Simulation summary

Calculations on Co substituting for Si at the (112)[1-10] symmetric tilt grain boundary in C11b MoSi2 (substituting on the most open Si site, one solute atom per 0.82 nm²) with r²SCAN (remark: not checked against measurements) yield a segregation energy from a substitutional site in bulk MoSi2 (negative if bound) of -0.46 eV.